Computed values

rutile SnO2(001) surface (space group P42/mnm, No. 136), 6.4 Å thick layer
functional: r²SCAN
electron affinity (EA): 5.87 eV
experiment: SnO2 (P42/mnm): electron affinity 4.5 eV